DFT results

Compound	Space group	Case	Theory	Remark	Result
bare (10-10)-oriented wurtzite ZnO surface	-	etch step COF2(g) → COF (on 1 O and 1 Zn) + F (on 2 Zn) (COF2 breaking its C-F bond), 1.34 nm² cell	r2SCAN+rVV10	the saddle covers only a later part of the step	F-C distance at the transition state (a bond that the reaction breaks) 1.64 Å
dissociation step *CH2OH → *CH2 + *OH on the (110) facet of RhAl terminated by both Al and Rh	-	-	harmonic transition-state theory on rev-vdW-DF2	this method missed its lab check on barriers	log10 of the forward rate constant in s⁻¹ (200 °C) 8.2; log10 of the forward rate constant in s⁻¹ (300 °C) 9.1; log10 of the forward rate constant in s⁻¹ (400 °C) 9.7; log10 of the backward rate constant in s⁻¹ (300 °C, per site at unit coverages) 4.7
first transition state in the aqueous cleavage of the Si-N bond of Si(OPO(OH)2)(OH)2-NHSiH3 (a cluster model of nitride in phosphoric acid) by OH⁻	-	3 further explicit waters, etchant at 1 mol/L, associative path; at this point: Si-O forms and H transfer	ωB97M-V/SMD//B3LYP-D4	-	Si-N Wiberg bond order (bond to the leaving group) 0.51; intrinsic atomic orbital charge on the central Si 1.88 e; intrinsic atomic orbital charge on the leaving N -0.95 e; Si-O Wiberg bond order (forming bond) 0.20
B migration (inward) at C54 TiSi2(111) (Si termination)	-	axes a < b < c, 1.5 B atoms/nm², from its most stable site on the surface to that up to 2.15 Å deep	r2SCAN+rVV10 + harmonic transition-state theory on rescaled rev-vdW-DF2 geometries and vibrations	not checked against measurements; the clean surface is partly reconstructed	log10 of the rate constant in s⁻¹ (200 °C) 3.1; log10 of the rate constant in s⁻¹ (300 °C) 4.8; log10 of the rate constant in s⁻¹ (400 °C) 6.1
amorphous SiO2 with a surface OH density of 4.1 nm⁻²	-	S atom (in a molecule with no bond to the surface; bonded to 3 O and C) of intact adsorbed MeSO3H, coverage 0.69 per nm²	PBEsol ΔSCF on r2SCAN+rVV10 geometries	not checked against measurements; one small patch, and a learned potential made the glass; the surface is metastable, as it has a lower form	core-level S 2p3/2 binding-energy shift (relative to S bonded to 3 O and C in gaseous MeSO3H) -0.63 eV
hexagonal SiC	P63mc, no. 186	S on Si's site at the single Shockley stacking fault (3,1) on (0001), 4H polytype, Zhdanov numbers counted towards the Si face, charge 0	HSE06 on r2SCAN geometries (VASP)	not checked against measurements; a lower structure may be missing	segregation energy (on the site nearest the fault plane, negative if bound, from the bulk's cubic site) -0.060 eV
the aqueous conversion of [Si(C6H4NO2)(OH)4]⁻ (octahedral, singlet, ligand bound by 1 carboxyl O and 1 ring N) to [SiO(C6H4NO2)(OH)2]⁻ (tetrahedral, singlet, ligand bound by 1 carboxyl O)	-	balanced by liquid water; ligand, in any protonation state: picolinate	LC-ωPBE-D3(BJ)/SMD//B3LYP-D4 with no outer waters	not checked against measurements	standard Gibbs energy change at 25 °C 9.3 kJ/mol
isolated Rh adatom at an Ag-alloyed B-type step edge on Rh(111) (Ag in alternate edge sites)	-	-	PBEsol	the adatom is metastable, as it's lower once it enters or rearranges the surface; the added element's arrangement is assumed	distance to the nearest Rh atom (at the step's foot) 2.46 Å; Bader charge (at the step's foot) -0.02 e; magnitude of its Hirshfeld spin moment (at the step's foot) 0.00 μB
dissociation of adsorbed CH2NH into adsorbed CH2N and an adsorbed H atom on Ni-terminated δ-Ni2Si(100) (axes b < a < c)	-	-	rev-vdW-DF2	-	N-H distance in the transition state (breaking bond) 1.47 Å; magnitude of the transition state's imaginary frequency (rigid slab) 1034 cm-1; net Bader charge on the adsorbate in the transition state -0.79 e; zero-point correction to the forward barrier -0.18 eV
gaseous GaH(NEtMe)	-	name: (ethylmethylamido)hydridogallium	ωB97M-V//ωB97X-D3(BJ)	not checked against measurements	vertical ionization energy 7.56 eV; adiabatic ionization energy 6.25 eV; vertical electron affinity 0.76 eV; adiabatic electron affinity 1.37 eV; anion vertical detachment energy 1.72 eV
formation of Ta(HF)(NH)F4* from Ta(NH2)F5* on the N-terminated (10-11) facet of ε-phase TaN	-	-	RPBE//rev-vdW-DF2	a bond is so stretched that an adsorbate may be little more than its pieces; the barrier may be far too high, as the path may not begin at the reactant's lowest pose; only an estimate, as no saddle converged	activation barrier from the adsorbed reactant 0.96 eV
polar orthorhombic (Pca21) Hf0.5Zr0.5O2 with In on 3.12% of the cation sites and Ta on 3.12% of the cation sites	-	stress-free, one quasi-random Hf15Zr15InTaO64 cell, single domain, axis 1 the long one and 3 along the polarization as counted from fluorite	LDA	not checked against measurements	piezoelectric constant d33 -2.9 pm/V; piezoelectric constant d31 -1.6 pm/V; piezoelectric constant d32 -2.1 pm/V; piezoelectric constant d15 -1.9 pm/V; piezoelectric constant d24 8.1 pm/V; piezoelectric constant d33,f of a clamped film (along c) -4.21 pm/V
clean tungsten (110) surface	-	reaction Mo(CO)6 → Mo(CO)5* + CO* at a full inhibitor layer of ethanethiol (bound by EtSH → C2H5S* + ½ H2; 6.1 per nm²), less one molecule per cell,, 1.48 nm² cell, gas at 10 Pa	transition-state theory on rev-vdW-DF2//r2SCAN+rVV10	not checked against measurements; from a constrained structure, not a true saddle; other bonds change too; the inhibitors move aside, over an unknown barrier; the top may be a constrained point on the way into the layer; with estimated vibrations	log10 of the reverse rate constant in s⁻¹ (250 °C) -3.3
amorphous oxide of In and Ga in the atomic ratio 1:5	-	O atom (bonded to 1 In and 2 Ga; 3.92 Å from the defect) at an O vacancy holding one H (charge +1; as H on metal; the missing O was bonded to 1 In and 3 Ga; nearest metals Ga at 2.0 Å, In at 2.3 Å, Ga at 2.4 Å, Ga at 2.9 Å and In at 3.6 Å)	LAK on r2SCAN geometries	such values missed their lab check; a learned potential made the glass	quadrupole coupling C_Q of ¹⁷O 6.11 MHz
unsupported (-101) nanosheet comprising 8 cationic layers of m-Hf0.5Zr0.5O2 (P21/c)	-	Hf and Zr in alternate planes, with 1 × (O replaced by NH) on each face per 35 Å² cell	LDA on r2SCAN+rVV10 geometries	not checked against measurements	surface energy (mean of both faces, relative to the crystal and free NH3 and H2O at 0 K) 2.06 J/m2; energy relative to the bulk monoclinic (P21/c) phase and free NH3 and H2O at 0 K 563.4 meV per cation; energy change from the bare film (per O replaced by NH, taking up NH3 and giving off H2O, negative if favorable) 1.056 eV
the reaction H2O* → OH* + H* on Al-terminated RuAl(100) precovered with 20.5 O per nm²	-	1.07 nm² cell	r2SCAN+rVV10//rev-vdW-DF2	the same calculation in rev-vdW-DF2 missed its lab check on clean surfaces' barriers; the layer has a lower arrangement that the search missed; the barrier may be too high, as the path starts above the reactants' lowest state; the surface itself rearranges; the layer rearranges into a higher form than its reference, and a lower one may exist; may include a further rebuilding of the surface	energy of the transition state relative to the gas-phase reactant 0.77 eV; energy of the transition state less that on the clean surface, both relative to the gas 1.04 eV
transfer of CH3N(CH3)CH2CHN(CH3)CH3 from adsorbed Ni(CH3N(CH3)CH2CHN(CH3)CH3) onto the Si-terminated NiSi2(111) surface leaving Ni as an adatom	-	-	r2SCAN+rVV10//rev-vdW-DF2	the same calculation in rev-vdW-DF2 missed its lab check; an earlier saddle may be higher	activation barrier from the adsorbed reactant 0.92 eV
the reaction RuF* → Ru* + F* on Ru(0001) precovered with 9.8 NH per nm²	-	1.02 nm² cell	RPBE//rev-vdW-DF2	the barrier may be too high, as the path starts above the reactants' lowest state	activation barrier from the adsorbed reactant 1.77 eV; energy of the transition state less that on the clean surface, both relative to the gas 1.61 eV
P21/c monoclinic Hf0.5Zr0.5O2 with 6.25% La and 6.25% Y cation-site substitution and 3.12% compensating O-site vacancies	-	stress-free, one quasi-random Hf14Zr14La2Y2O62 cell	LDA	not checked against measurements	energy relative to the polar Pca21 phase -6.9 meV per formula unit
cyclopentadienyl adsorbates on molybdenum (111)	-	1.55 nm² cell	rev-vdW-DF2	not checked against measurements; lies above a mixture of thinner and denser layers in rev-vdW-DF2	mean formation energy per adsorbate (3.2 per nm², against CH4(g) and H2(g)) 4.29 eV
gas-phase reaction RhCp(CO)(NCMe) → RhCp(NCMe) + CO	-	NCMe: acetonitrile	a collision-limit estimate on CCSD(T)//PBE0-D3(BJ)	not checked against measurements	log10 of an upper bound on the high-pressure rate constant in s⁻¹ (200 °C) -5.6; log10 of an upper bound on the high-pressure rate constant in s⁻¹ (300 °C) -1.3; log10 of an upper bound on the high-pressure rate constant in s⁻¹ (400 °C) 1.6
OH-terminated amorphous HfO2 (6.7 OH nm⁻²)	-	reaction C3H9OSi* + H* → C3H10OSi at a full inhibitor layer of (dimethylamino)trimethylsilane (bound by SiMe3(NMe2) + H* → SiC3H9* + C2H7N; 2.5 per nm²), 1.19 nm² cell	transition-state theory on ωB97M-V//r2SCAN+rVV10	r2SCAN+rVV10 missed its lab check on layers' densities and losses; one patch of a glass that a learned potential made	log10 of the net rate per site in s⁻¹, ignoring competing reactions (150 °C) -8.7; log10 of the net rate per site in s⁻¹, ignoring competing reactions (250 °C) -3.6; log10 of the net rate per site in s⁻¹, ignoring competing reactions (350 °C) -0.1; log10 of the net rate per site in s⁻¹, ignoring competing reactions (450 °C) 2.4
gaseous OBr2	-	name: oxygen dibromide	ωB97M-V//ωB97X-D3(BJ)	not checked against measurements; spin-contaminated	anion vertical detachment energy 3.51 eV
clean In2O3(111) surface of the bixbyite phase	-	top In atom (originally bonded to 5 O) carrying 3 Me2amd (the surface has 3 H on its O atoms; Me2amd = N,N'-dimethylacetamidinate), 1.78 nm² cell	r2SCAN+rVV10	a state may be metastable	Bader charge of the In atom 1.88 e; total Bader charge of the ligands -1.75 e; outward displacement of the In atom 1.73 Å; length of the In atom's shortest bond to the surface 2.08 Å; number of the In atom's remaining bonds to the surface 2
β-Si3N4(0001) substrate with reactive-site densities of 6.0 NH2/nm² and 6.0 NH/nm²	-	reaction N-H* + WCl5 → N-WCl4* + HCl (first ligand exchange), 1.50 nm² cell	rev-vdW-DF2//r2SCAN+rVV10	not checked against measurements; other bonds change too	reaction energy (from the separated reactants to the separated products) -1.53 eV
gaseous PtH2(CH3)2(CO)2	-	-	ωB97X-D3(BJ)	-	dipole moment 1.47 D
amorphous phase of In-Ga-Zn-O with 4:2:3 cation stoichiometry	-	Ga atom (bonded to 5 O at 1.85 to 2.23 Å), defect-free, quenched sample 6	r2SCAN with semicore states	such values missed their lab check; a learned potential made the glass; the sign means little, as η is near 1	quadrupole coupling C_Q of ⁷¹Ga 11.5 MHz
amorphous oxide of In and Ga in the atomic ratio 2:1	-	O atom (bonded to 3 In; 3.29 Å from the defect) at interstitial H (charge -1; as H on metal; nearest metals Ga at 1.5 Å, Ga at 2.6 Å, Ga at 2.9 Å, In at 2.9 Å and In at 3.3 Å)	HSE06 on r2SCAN geometries	such values missed their lab check; a learned potential made the glass; usually not the lowest form at this charge; includes a lasting rearrangement of the glass	quadrupole coupling C_Q of ¹⁷O 3.90 MHz
AlN(0001) with every outermost Al atom capped, 75% by NH2 and 25% by NH3	-	acetic acid adsorbed, 1.00 nm² cell	HSE06-D3(BJ)//r2SCAN+rVV10	not checked against measurements; the polar slab has an unscreened field	molecular adsorption energy (negative if bound) -0.58 eV
gas-phase dissociative ionization e⁻ + Cu(PMe3) → Cu + PMe3⁺ + 2 e⁻	-	-	B2GP-PLYP-D3(BJ)//ωB97X-D3(BJ)	not checked against measurements	thermochemical threshold energy at 0 K 8.58 eV
entrance-channel complex of the gas-phase AlH(CH3)2 + NH2 → AlH(CH2)(CH3) + NH3 abstraction	-	doublet	ωB97X-D3(BJ)	-	C-H distance (bond that the reaction breaks) 1.10 Å; C-H Mayer bond order (bond that the reaction breaks) 0.94; N-H distance (bond that the reaction forms) 3.31 Å; N-H Mayer bond order (bond that the reaction forms) 0.00
one Ne atom on free-standing graphene with a six-atom hole (one ring)	-	-	transition-state theory on r2SCAN+rVV10	not checked against measurements; rough, by a factor of ten or more; no tunnelling	log10 of the rate of crossing the barrier through the sheet in s⁻¹ (per opening, from the gas at 1 bar, 25 °C) 5.7; log10 of the prefactor for crossing the barrier through the sheet in s⁻¹ (per opening, from the gas at 1 bar, 25 °C) 6.8; log10 of the rate of crossing the barrier through the sheet in s⁻¹ (per opening, from the gas at 1 bar, 400 °C) 6.5; log10 of the prefactor for crossing the barrier through the sheet in s⁻¹ (per opening, from the gas at 1 bar, 400 °C) 7.0